Computed values

According to r2SCAN, the (100) surface of Co4Ni3 in Immm (4.9 Å film) has a mean distance to the nearest neighbour of 2.363 Å, a distance between the film's outermost nuclei of 3.519 Å and a shortest distance between two atoms of 2.325 Å. At the r2SCAN level, the (11-20) face of MgTi<sub>2</sub>C in R-3m, no. 166 (d<sub>slab</sub> = 4.6 Å) shows a mean distance to the nearest neighbour of 2.266 Å, a distance between the film's outermost nuclei of 3.012 Å and a shortest distance between two atoms of 1.993 Å. According to PBEsol, a (11-20) film of NbInS2 (about 8 Å thick, with V for the outermost Nb) has a mean distance to the nearest neighbour of 2.465 Å, a height between the outermost atoms of 6.795 Å and a distance from a replaced site to the nearest atom of the rest of the film of 2.282 Å. According to PBEsol, a (100) film of CaNi<sub>2</sub>Ga<sub>2</sub> (ca. 8 Å thick, outermost calcium exchanged for lithium) has a mean distance to the nearest neighbour of 2.402 Å, a height between the outermost atoms of 6.243 Å and a distance from a replaced site to the nearest atom of the rest of the film of 2.762 Å.